We ran PBEsol on r2SCAN+rVV10 geometries on an unsupported 12-cation-layer ZrO2 (011) slab cleaved from the centrosymmetric orthorhombic Pbcn phase (indexed with a = 5.0 Å, b = 5.6 Å, c = 5.2 Å, no adsorbates) (remark: not checked against measurements) and found that its energy of the crystal that it was cut from relative to the bulk monoclinic (P21/c) phase is 159.5 meV per cation. We ran PBEsol on r2SCAN+rVV10 geometries on a free-standing (112) slab of tetragonal (P42/nmc) HfO2 with 8 cation layers (HF adsorbed on both surfaces at 1 per 36 Å² each, indexed to lattice parameters 3.6, 3.6 and 5.2 Å) (remark: not checked against measurements) and found that its energy of the crystal that it was cut from relative to the bulk monoclinic (P21/c) phase is 134.8 meV per cation. We ran PBEsol on r2SCAN+rVV10 geometries on a free-standing (011) film of 8 cation layers cut from polar orthorhombic (Pca21) Hf0.5Zr0.5O2 (polar axis c, Hf and Zr in alternate planes, with 1 × (O replaced by NH) on each face per 37 Å² cell, faces named by its polarization as cut) (remark: not checked against measurements) and found that its energy of the crystal that it was cut from relative to the bulk monoclinic (P21/c) phase is 55.2 meV per cation.